With r²SCAN, we obtain for a neutral aluminum-on-iron antisite (Al<sub>Fe</sub>) in BaFeAl<sub>3</sub> (Pm-3m) (35-atom cell) a mean outward displacement of first-shell atoms from the defect site of 0.244 angstrom and a largest displacement of a host atom of 0.255 angstrom.
With r²SCAN, we obtain for a neutral gold vacancy defect (Vac<sub>Au</sub>) (site 2 of 3) in Sr<sub>2</sub>Au<sub>4</sub>AgSn<sub>3</sub> (P-4m2) (30-atom cell) a mean outward displacement of first-shell atoms from the defect site of -0.125 angstrom and a largest displacement of a host atom of 0.127 angstrom.
With HSE, we obtain for a neutral sulfur vacancy defect (Vac<sub>S</sub>) (next to 3 Mg and 3 Pb) in MgPb<sub>2</sub>S<sub>2</sub>Se (P3m1) (24-atom cell) a mean outward displacement of first-shell atoms from the defect site of 0.045 angstrom and a largest displacement of a host atom of 0.290 angstrom.
Calculations on a neutral Pd vacancy in SrMg4Pd2 (P42/mnm) (28-atom cell) with r²SCAN yield a mean outward displacement of first-shell atoms from the defect site of 0.064 angstrom and a largest displacement of a host atom of 0.152 angstrom.